First-principles data

- VH2/α-Ga2O3(0001): r²SCAN with HSE06 band edges (remark: this method failed its lab check) electron barrier 1.05 eV, hole barrier 3.58 eV
- Lu3Si5/GaSb(100): DFT-r2SCAN interface energy 0.42 J/m²
- Cu3Se2/SiGe(100): r²SCAN with HSE06 band edges (remark: this method failed its lab check) electron barrier 0.87 eV, hole barrier 0.16 eV
- crystalline CdNb on an a-HfO2 substrate: DFT-r2SCAN (remark: a learned potential made the glass) work function of the parted electrode 3.915 eV, unrelaxed work of separation 1.849 J/m²
- P4/nmm LaOF(101) on monolayer MoTe2: r²SCAN+rVV10 (remark: an idealized interface; this method failed its lab check) inverse interface capacitance with relaxed ions 6.2 m²/F, added equivalent oxide thickness with relaxed ions 2.1 Å
- ZrCr2 on H-terminated diamond(001): DFT-r2SCAN interface energy 2.70 J/m²
- TiSi2/Ga2AsSb(110): DFT-r2SCAN interface energy 1.36 J/m²
- film of YPt2(110) [Fd-3m] on Te(10-10) [P3_121]: r²SCAN+rVV10 (remark: this method failed a lab check: work of separation) work of separation 1.99 J/m²